DFT results

| Crystal | Space group | System | Functional | Result |
|---|---|---|---|---|
| tetragonal PdFe$_2$CoNi | P4mm | - | HISS | net magnetic moment μ 1.86 Bohr magnetons per atom |
| orthorhombic SnI$_3$Br | Pmn2$_1$ | - | HSE06+D3(BJ) | theoretical direct gap E$_g$,dir 2.901 eV |
| trigonal SnPt$_2$SSe$_5$ | P3m1 | -3.6% biaxial strain parallel to (0001) | rev-vdW-DF2 | average volume per atom 21.9 Å^3/atom |
| monoclinic Sc$_4$AsS$_4$ | C2/m | - | PET-OMAD-S (machine-learned potential) | lowest zone-centre optic mode frequency (negative when imaginary) 122.0 cm-1 |